Q: What does r2SCAN give for an O atom (bonded to 1 Ga and 2 Zn; 2.64 Å from the defect) at an O vacancy (charge 0; the missing O was bonded to 1 Ga and 3 Zn; nearest metals Ga at 1.4 Å, Zn at 1.6 Å, Zn at 2.2 Å, Zn at 2.3 Å and Zn at 3.2 Å) in amorphous GaZnO_x (Ga/Zn = 1/2) (remark: not checked against measurements; a learned potential made the glass; with the core hole its sign may differ)?
A: The initial-state O 1s core-level binding energy shift relative to the O average in the defect-free film is -0.30 eV and the defect-induced initial-state shift in the O 1s binding energy of the same atom is 0.30 eV.